P42/nmc tetragonal Hf<sub>0.5</sub>Zr<sub>0.5</sub>O<sub>2</sub>:(Y,H), Y on 6.25% of cation sites, H on 3.12% of anion sites, stress-free, Hf<sub>15</sub>Zr<sub>15</sub>Y<sub>2</sub>O<sub>62</sub>H<sub>2</sub> SQS supercell, one configuration; DFT-HSE06 (remark: not checked against measurements); mean optical dielectric constant 4.58
polar Pca2₁ phase of ZrO<sub>2</sub> with 12.5 cat.% Al and compensating vacancies on 3.12% of O sites, (001) film, +2% epitaxial strain, one Zr<sub>28</sub>Al<sub>4</sub>O<sub>62</sub> SQS supercell; r²SCAN+rVV10 (remark: not checked against measurements; the polar phase is strongly distorted; a more distorted form of the stress-free polar phase is lower); mean optical dielectric constant 4.75
scandium and phosphorus co-doped HfO<sub>2</sub>, monoclinic P21/c polymorph, 6.25% and 6.25% of cation sites respectively, stress-free, Hf<sub>28</sub>Sc<sub>2</sub>P<sub>2</sub>O<sub>64</sub> SQS supercell, one configuration; DFT-PBEsol (remark: not checked against measurements); mean optical dielectric constant 4.78
polar Pca2₁ phase of Hf<sub>0.25</sub>Zr<sub>0.75</sub>O<sub>2</sub> with 12.5 cat.% La and compensating vacancies on 3.12% of O sites, stress-free, Zr<sub>21</sub>Hf<sub>7</sub>La<sub>4</sub>O<sub>62</sub> SQS supercell, one configuration; DFT (LDA) (remark: not checked against measurements; the polar phase is strongly distorted); mean optical dielectric constant 5.31
barium and tantalum co-doped ZrO<sub>2</sub>, monoclinic P21/c polymorph, 6.25% and 12.5% of cation sites respectively, stress-free, Zr<sub>26</sub>Ta<sub>4</sub>Ba<sub>2</sub>O<sub>64</sub> SQS supercell, one configuration; DFT-r2SCAN (remark: not checked against measurements); mean optical dielectric constant 4.90
tetragonal (P42/nmc) phase of HfO<sub>2</sub> doped with Li on 6.25% of cation sites, with 4.69% of the O sites vacant for charge compensation, stress-free, Hf<sub>30</sub>Li<sub>2</sub>O<sub>61</sub> SQS supercell, one configuration; DFT-r2SCAN (remark: not checked against measurements; the tetragonal cell is distorted, and is tetragonal only on average); mean optical dielectric constant 4.54
monoclinic (P21/c) Hf<sub>0.5</sub>Zr<sub>0.5</sub>O<sub>2</sub> where Al occupies 6.25% of the cation sites and Cl occupies 3.12% of the anion sites, stress-free, Hf<sub>15</sub>Zr<sub>15</sub>Al<sub>2</sub>O<sub>62</sub>Cl<sub>2</sub> SQS supercell, one configuration; DFT-HSE06 (remark: not checked against measurements); mean optical dielectric constant 4.34
polar orthorhombic (Pca21) ZrO2 with V on 3.12% of the cation sites and N on 1.56% of the anion sites, stress-free, one quasi-random Zr31VO63N cell; DFT-r2SCAN (remark: not checked against measurements); mean optical dielectric constant 5.12
monoclinic (P21/c) Hf0.5Zr0.5O2 with Gd on 12.5% of the cation sites, Si on 6.25% of the cation sites and compensating vacancies on 3.12% of the O sites, stress-free, one quasi-random Hf13Zr13Gd4Si2O62 cell; DFT-r2SCAN (remark: not checked against measurements); mean optical dielectric constant 4.45
tetragonal (P42/nmc) HfO2 with La on 6.25% of the cation sites and compensating vacancies on 1.56% of the O sites, with the dopants filling adjacent cation planes in turn, normal to the polar phase's c axis, stress-free, Hf30La2O63 cell; DFT-HSE06 (remark: not checked against measurements; the tetragonal cell is distorted, and is tetragonal only on average); mean optical dielectric constant 4.42
polar Pca2₁ phase of HfO<sub>2</sub> with 6.25 cat.% Tb and compensating vacancies on 1.56% of O sites, stress-free, Hf<sub>30</sub>Tb<sub>2</sub>O<sub>63</sub> SQS supercell, one configuration; r²SCAN+rVV10 (remark: not checked against measurements); mean optical dielectric constant 4.68
lanthanum and tungsten co-doped HfO<sub>2</sub>, monoclinic P21/c polymorph, 6.25% and 3.12% of cation sites respectively, stress-free, Hf<sub>29</sub>La<sub>2</sub>WO<sub>64</sub> SQS supercell, one configuration; DFT-r2SCAN (remark: not checked against measurements); mean optical dielectric constant 4.61
polar orthorhombic (space group No. 29) HfO<sub>2</sub> co-substituted with Y (6.25% of cation sites) and Ce (3.12% of cation sites) plus compensating O-site vacancies (1.56% of O sites), stress-free, Hf<sub>29</sub>Y<sub>2</sub>CeO<sub>63</sub> SQS supercell, one configuration; DFT-HSE06 (remark: not checked against measurements); mean optical dielectric constant 4.40
monoclinic (P21/c) HfO2 with Y on 12.5% of the cation sites and W on 6.25% of the cation sites, stress-free, one quasi-random Hf26Y4W2O64 cell; DFT (LDA) (remark: not checked against measurements); mean optical dielectric constant 5.10
tetragonal (P42/nmc) HfO2 with Se on 1.56% of the anion sites, stress-free, Hf32O63Se cell; DFT-PBEsol (remark: not checked against measurements; the tetragonal cell is distorted, and is tetragonal only on average; the cell is held, and may deform if free); mean optical dielectric constant 5.13
monoclinic (P21/c) ZrO2 with Ho on 12.5% of the cation sites and compensating vacancies on 3.12% of the O sites, stress-free, one quasi-random Zr28Ho4O62 cell; r²SCAN+rVV10 (remark: not checked against measurements); mean optical dielectric constant 4.73
polar orthorhombic HfO<sub>2</sub> (space group Pca2_1) with 6.25% of the cations replaced by Ca and 6.25% by W, stress-free, Hf<sub>28</sub>Ca<sub>2</sub>W<sub>2</sub>O<sub>64</sub> SQS supercell, one configuration; DFT-PBEsol (remark: not checked against measurements); mean optical dielectric constant 5.25
gallium and phosphorus co-doped Hf<sub>0.5</sub>Zr<sub>0.5</sub>O<sub>2</sub>, monoclinic P21/c polymorph, 3.12% and 3.12% of cation sites respectively, stress-free, Hf<sub>15</sub>Zr<sub>15</sub>GaPO<sub>64</sub> SQS supercell, one configuration; DFT (LDA) (remark: not checked against measurements); mean optical dielectric constant 5.03
tetragonal (P42/nmc) phase of HfO<sub>2</sub> doped with Lu on 6.25% of cation sites, with 1.56% of the O sites vacant for charge compensation, Hf<sub>30</sub>Lu<sub>2</sub>O<sub>63</sub> SQS supercell, one configuration, matched to the polar phase's (001) plane at +2% biaxial strain, own lowest-energy orientation; DFT-PBEsol (remark: not checked against measurements; the tetragonal cell is distorted, and is tetragonal only on average); mean optical dielectric constant 4.92
C-doped tetragonal (P42/nmc) ZrO<sub>2</sub> with C on 3.12% of anion sites and charge-compensating O vacancies on 3.12% of O sites, Zr<sub>32</sub>C<sub>2</sub>O<sub>60</sub> cell at its equilibrium lattice parameters; DFT-HSE06 (remark: not checked against measurements); mean optical dielectric constant 4.98
P42/nmc tetragonal HfO<sub>2</sub>:(V,N), V on 12.5% of cation sites, N on 6.25% of anion sites, stress-free, Hf<sub>28</sub>V<sub>4</sub>O<sub>60</sub>N<sub>4</sub> SQS supercell, one configuration; DFT (LDA) (remark: not checked against measurements; the tetragonal cell is distorted, and is tetragonal only on average); mean optical dielectric constant 5.72
polar orthorhombic (Pca21) ZrO2 with La on 3.12% of the cation sites, Sc on 3.12% of the cation sites and compensating vacancies on 1.56% of the O sites, stress-free, one quasi-random Zr30LaScO63 cell; DFT (LDA) (remark: not checked against measurements); mean optical dielectric constant 5.46
monoclinic (P21/c) Hf<sub>0.5</sub>Zr<sub>0.5</sub>O<sub>2</sub> where Y occupies 12.5% of the cation sites and F occupies 6.25% of the anion sites, stress-free, Hf<sub>14</sub>Zr<sub>14</sub>Y<sub>4</sub>O<sub>60</sub>F<sub>4</sub> SQS supercell, one configuration; r²SCAN+rVV10 (remark: not checked against measurements); mean optical dielectric constant 4.50